Simulation summary

* ferroelectric orthorhombic HfO₂, yttrium–fluorine complex (Y_Hf–F_O), lowest-energy configuration for each charge state: DD-r2SCAN (remark: not checked against measurements) lowest principal value of the force dipole tensor at defect charge q = -2, Fermi level at the top of the valence band (positive when it dilates the crystal) 8.3 eV, elastic dipole tensor, middle principal component, q = -2, EF at VBM, positive if the defect expands the lattice 12.6 eV, P1 in the -2 charge state for EF = Ev (elastic dipole principal values ordered P1 ≥ P2 ≥ P3, positive for dilatation of the crystal) 27.7 eV